[GGA-PBE] tantalum manganese boride (TaMnB4) (Pmmm): average volume per atom = 8.6 A^3/atom
[MACE-MPA-0 (machine-learned potential)] CdO7Si2Sn (C2): lowest Γ-point phonon frequency excluding acoustic modes (imaginary reported as negative) = 46.74 cm-1
[PET-OMat-S (machine-learned potential)] TaRu3 intermetallic (P63/mmc): formation energy from the elements = -0.17 eV/atom
[PET-OMAD-S (machine-learned potential)] Cs2PtGe2 (P-3m1) (remark: without LO-TO splitting): highest-frequency Γ mode without LO–TO splitting = 392 cm-1
[PW91] Cu7In3 intermetallic (C2), +2% uniaxial strain along [010], other dimensions held: DOS near E_F (about ±0.2 eV) = 0.272 states/eV per atom
[GGA-PBE] gold copper iron antimonide (AuCuFe2Sb2) (P-4m2): DOS near E_F (about ±0.2 eV) = 0.825 states/eV per atom, spin polarization near E_F = -49.11 %, max. atomic spin moment m_s = 2.235 μB
[LDA] L12 Co3Pt, at 15 GPa: magnetization M = 1.24 Bohr magnetons per atom
[GGA-PBEsol] HfW2O6 (C2), on the lattice of HfTi2O6: nearest-neighbor distance averaged over all atoms = 1.871 angstrom, ⟨d⟩ from the W site to its 4 NNs = 1.868 angstrom